Simulation summary

When perovskite BaTiO3 with 2 Er for Ti and 1 O vacancy in 8 formula units (lowest arrangement found, stress-free, space group P1, pseudocubic axes a ≤ b ≤ c, single domain at 0 K and fixed strain) is calculated with PBEsol (remark: the same calculation in r2SCAN+rVV10 missed its lab check), the minimum principal static relative permittivity is 24.7, the intermediate principal component of the diagonalized static dielectric tensor is 30.1 and the static dielectric constant κ along the highest-permittivity principal axis is 31.2.

When Pd at an interstitial site in CW<sub>2</sub> (P-31m, trigonal) is calculated with optB86b-vdW on r2SCAN geometries (remark: not checked against measurements), the heat of solution of Pd from bulk palladium is 3.99 eV.

When the aqueous cleavage of the Si-C bond of SiF3-C6H5 (a cluster model of a low-k film, as made or after a plasma) by HF (3 further explicit waters, etchant at 1 mol/L, associative path) is calculated with PBE0-D3(BJ)/SMD//B3LYP-D4 (remark: this method missed its lab check; the change with temperature is unreliable), the log10(k<sub>Eyring</sub>/s⁻¹) per bond at 80 °C with 1 mol/L etchant is -4.9.

When a single O atom inserted into amorphous Ti<sub>35</sub>Si<sub>22</sub>N<sub>43</sub> (averaged over structural models, ZPE neglected) is calculated with PBEsol on rescaled r2SCAN geometries (remark: not checked against measurements; a most stable site has a host atom moved to another place, and a lower one may have been missed; a site's energy may be too low, if the glass itself settled; a cell of the glass isn't fully settled; the settled glass's own saddles weren't calculated, which makes the barrier unsure; for H in metallic glasses such barriers are mostly above the measured ones; a learned potential made the glass), the activation barrier for diffusion is 2.29 eV.

When an O atom (in CH4GaO; bonded to H and Ga, and to Zn of the surface) of the adsorbed product of the step O-GaMe2* + H2O → O-GaMe(OH)* + CH4 (earlier: GaMe3 binds at O-H and loses Me as CH4) on hydroxylated wurtzite ZnO(0001) (5.6 bridging OH/nm²) (surface coverage 0.92 nm⁻²) is calculated with r2SCAN+rVV10 (remark: the slab has an unscreened polarization field; the product may have lower forms), the r(O-H) is 0.96 Å, the r(O-Ga) is 1.91 Å, the O–Zn bond length to the surface is 2.01 Å and the Δz above the uppermost heavy atom of the adsorbate-free surface is 0.6 Å.

We ran LAK on r2SCAN geometries on a Zn atom (bonded to 4 O at 1.92 to 1.99 Å) in In-Zn-O in the amorphous phase (In:Zn at. ratio 2:1) (sample 3, generated by quenching, no defect introduced) (remark: such values missed their lab check; a learned potential made the glass) and found that its ⁶⁷Zn quadrupole coupling constant (C_Q) is -14.0 MHz.

When Pd at an interstitial site in α-O<sub>2</sub>Te is calculated with DD-RSH-CAM (remark: a lower state may be missing; a further charge may be stable; this method missed its lab check), the maximum stable charge state is 4 e and the lowest stable charge state q is 0.00 e.

We ran BEEF-vdW on rev-vdW-DF2 geometries on an ordered monolayer of the phosphonic acid C11H26NO3P (R-PO(OH)2 → RPO3H* + H*, R = 11-aminoundecyl, H* on a surface anion) on pristine (101) face of TiO<sub>2</sub> in the anatase structure (5.17 × 10¹⁴ molecules/cm², 2 per cell) (remark: not checked against measurements; protons moved, so the layer isn't quite the equation's product) and found that its grafting energy per molecule from the vapour onto the ungrafted surface (favourable when negative) is -1.99 eV.

We ran DD-PBE0 on HSE06 geometries on Sb on Sn's site next to Zn on Sn's site in rutile SnO2 (P42/mnm) (charge 0, spin 1/2, about Cs symmetry, nucleus: Sn with 6 O at 2.00 to 2.13 Å, 2.13 Å from the atom with the most spin) and found that its net unpaired spin inside the atomic Voronoi polyhedron is -0.006 electrons.

When the elementary step H<sub>2</sub>* → 2H* on Mo(110) with a F precoverage of 10.7 × 10¹⁴ atoms/cm² (simulation cell of 1.12 nm² in the surface plane) is calculated with optB88-vdW//rev-vdW-DF2 (remark: the same calculation in rev-vdW-DF2 missed its lab check on clean surfaces' barriers; the layer has a lower arrangement that the search missed; any barrier to entering the layer is left out), the transition-state energy relative to the gas-phase reactant is 0.07 eV.

We ran RPBE//r2SCAN+rVV10 on the ligand transfer F* + BCl3 → Cl* + BFCl2, which hands Cl to a top Sn atom (originally bonded to 6 F; already with 2 Cl in place of as many F) on SnF4(001) (1.65 nm² cell) (remark: not checked against measurements; a state may be metastable) and found that its reaction energy with the surface in its lowest-energy configuration found, separated reactants to separated products is -0.36 eV.

We ran r2SCAN+rVV10 on a slab model of the orthorhombic Pca21 HfO<sub>2</sub> (010) surface (free-standing, 6 cation layers) (polar axis c, 2×1 cell, bare, doped with 2 Al for Hf and 1 O vacancy per 53 Å² cell, dopants in the second cation layer at the face with the higher vacuum level before doping) (remark: this method missed its lab check; the doped film is only metastable with the dopants in the middle) and found that its E(Al in the given layer) − E(Al at the film center) is -0.179 eV per Al.

We ran DD-r2SCAN on a Ti-on-Al substitution in rhombohedral perovskite AlLaO<sub>3</sub> (μ<sub>tot</sub>(q = +1) = 0 μB, μ<sub>tot</sub>(q = 0) = 1 μB) (remark: such barriers missed their lab check, and real ones can be far lower) and found that its Marcus-theory energy barrier to electron capture, initial charge +1 is 0.14 eV.

We ran rev-vdW-DF2//r2SCAN+rVV10 on the reaction Si2H5* → SiH2* + SiH3* (decomposition of an adsorbed fragment; the group's SiH3 moves to a surface Ge atom that is bonded to its site, and its Si atom bonds to a surface Ge atom that is bonded to its site) at neighbouring atoms of two dimers in one row (Ge-Si2H5 and Ge-H) on (001)-(2×1) surface of Ge, clean away from the reaction site (2.56 nm² slab cell) (remark: not checked against measurements) and found that its E<sub>rxn</sub> to the product, at the best site located is 0.04 eV.

When SiHMe3 adsorbed on bare monoclinic HfO2(001) (coverage 0.95 per nm², intact) is calculated with r2SCAN+rVV10 (remark: the surface is metastable, as it has a lower form; at best metastable, as a reacted form is lower in r2SCAN+rVV10), the closest bonding distance of adsorbate Si to surface Hf is 3.25 Å, the closest bonding distance of adsorbate H to surface Hf is 2.14 Å, the largest Si-H bond length change, adsorbed minus free molecule is 0.048 Å and the largest Si-C bond length change, adsorbed minus free molecule is -0.015 Å.

We ran rev-vdW-DF2 on Cl adsorbed on the Si-terminated (112) surface of tetragonal MoSi<sub>2</sub> with 16.9 preadsorbed F atoms per nm² (simulation cell of 1.24 nm² in the surface plane) (remark: this method missed its lab check on clean surfaces; the surface itself rearranges; the layer rearranges into a higher form than its reference, and a lower one may exist; the layer has a lower arrangement that the search missed; may include a further rebuilding of the surface) and found that its ΔE<sub>ads</sub> (negative for stable adsorption) is -2.43 eV and its weakening of adsorption relative to the clean surface (positive if weaker) is 1.35 eV.

When a Co-on-Ti substitution in O<sub>6</sub>Pb<sub>2</sub>TiZr (R3m, rhombohedral) is calculated with DD-RSH-CAM, the minimum Co–O interatomic distance in charge state -2 is 2.08 Å and the Co displacement from the ideal lattice site, charge state -2 is 0.08 Å.

We ran ωB97M-V/SMD//B3LYP-D4 on the breaking of the Hf-O bond by HCl(aq) in hafnium silicate modeled as the cluster HfF<sub>3</sub>-OSi(OH)<sub>3</sub> (with 3 extra waters treated explicitly, 1 mol L⁻¹ preassembled etchant, metal first coordinates the incoming group) (remark: this method missed its lab check; includes the metal's uptake of water; the metal may hold too few waters; forms with a further bridge, which can be much lower, were left out) and found that its electronic energy of the pre-reaction complex with respect to the separated reactants is -145.9 kJ/mol, its electronic energy of the Hf–Cl bond-forming first transition state with respect to the separated reactants is -113.7 kJ/mol, its E<sub>el</sub>(INT1, bond intact, new non-water group on the metal) − E<sub>el</sub>(separated reactants) is -141.9 kJ/mol, its electronic energy of TS2 (H transfer) relative to the separated reactants is -133.0 kJ/mol, its electronic energy ΔE of intermediate 2 measured from the isolated reactants, with the bond retained and a new non-aqua ligand on the metal is -137.1 kJ/mol and its relative electronic energy of TS3 (Hf-O scission, separated reactants set to zero) is -121.9 kJ/mol.

When the reaction SiHCl3* → SiHCl2* + Cl* on Ni-terminated δ-Ni2Si(100) (axes b < a < c) precovered with 5.7 Cl per nm² (1.05 nm² cell) is calculated with rev-vdW-DF2 (remark: this method missed its lab check on clean surfaces' barriers; the barrier may be too high, as the path starts above the reactants' lowest state), the activation energy (E<sub>a</sub>) relative to the adsorbed reactant state is 0.81 eV, the transition-state energy relative to the gas-phase reactant is -0.11 eV and the transition-state energy relative to that on the clean surface, both referenced to the gas phase is 1.20 eV.

When the gas-phase dissociation ReO(NMe2)⁺ → ReO + NMe2⁺ (rearranged) is calculated with ωB97M-V//ωB97X-D3(BJ) (remark: not checked against measurements; a ground state's spin is unsure; lacks the spin-orbit correction), the reaction energy for dissociation at 0 K is 2.23 eV.

We ran HSE06 on a near-interfacial V_O center in the SiO<sub>2</sub> (amorphous)/β-Ga<sub>2</sub>O<sub>3</sub>(010) stack (0.8 Å into the β-Ga2O3 from interface 1, at a site bonded to 2 Ga + 1 Si, Fermi level at the VBM of β-Ga2O3, against O2 molecules) (remark: one site in one model; includes a wider rearrangement of the stack; not checked against measurements) and found that its formation energy for a defect charge of +2 is -0.85 eV.

When a free-standing 0.72 nm thick (10-10) film of Re (P63/mmc) (6 atomic layers, both faces Re-terminated and cut 0.80 Å above the next layer, 300 K, current along [0001]) is calculated with PBEsol on rescaled r2SCAN geometries (remark: not checked against measurements), the ballistic conductance per unit width is 10.1 G₀/nm, the conductance per unit cross-section in the ballistic limit is 1.10 ×10¹⁵ S/m², the ballistic conductance per unit area normalised by its bulk value is 0.715 and the conductivity normalised by its bulk value at the same constant τ is 0.409.

We ran HISS on a regular O atom near the interface of SiO2 on 4H-SiC(1-100) (1.2 Å into the amorphous SiO2 from interface 2, total charge +1, reaction: H in a bond of the channel → H on the interface's O) (remark: one path at one site in one model; the bonds that change differ from those named; not checked against measurements) and found that its E<sub>TS</sub> − E<sub>IS</sub> is 0.95 eV, its E<sub>a</sub>,rev is 2.15 eV and its E<sub>FS</sub> − E<sub>IS</sub> is -1.20 eV.

We ran binary-encounter-Bethe (BEB) theory on G0W0 levels//ωB97X-D3(BJ) on gaseous GaMe2(tBu) (name: (tert-butyl)dimethylgallium) (remark: this method missed its lab check) and found that its maximum total electron-impact ionization cross section is 21.9 Å².